First-principles data

HSE06 on r2SCAN geometries run on amorphous InGaZnO4, Ga atom (bonded to 4 O; 2.99 Å from the defect) at interstitial H (charge +1; as a hydroxyl; nearest metals Ga at 2.4 Å, Zn at 2.5 Å, Zn at 2.7 Å, Zn at 2.8 Å and Ga at 2.9 Å) (remark: such values missed their lab check; a learned potential made the glass; includes a lasting rearrangement of the glass) finished: ⁷¹Ga C_Q = 23.1 MHz